Simulation summary

substitutional Zn on an In site with added H near the amorphous HfO$_{2}$/amorphous In$_{2}$O$_{3}$ interface (distance from interface 1 into the amorphous In$_{2}$O$_{3}$: 3.1 Å) was studied in r2SCAN (remark: one site in one model; the glass itself may hold the carrier; involves a charge at which the stack's own anions bond to each other; its depth differs with its charge; the same calculation in HSE06 missed its lab check), where its thermodynamic transition level ε(+2/0) relative to the valence band maximum of amorphous In$_{2}$O$_{3}$ equals 0.48 eV.